Task: estimate the r2SCAN result for the 121Sb Mössbauer resonance in rhombohedral CaPd₄ZnSb₂ in R3̄m.
Answer: isomer shift against InSb (Sb) 1.36 mm/s, quadrupole coupling (Sb) -1.50 mm/s, field gradient Vzz (Sb) 3.41 ×10²¹ V/m² and field gradient's asymmetry (Sb) 0.00

Task: estimate the r2SCAN result for the 121Sb Mössbauer resonance in cubic KSbO₃ in Fd3̄m.
Answer: isomer shift against InSb (Sb) 8.52 mm/s, quadrupole coupling (Sb) 1.02 mm/s, field gradient Vzz (Sb) -2.32 ×10²¹ V/m² and field gradient's asymmetry (Sb) 0.00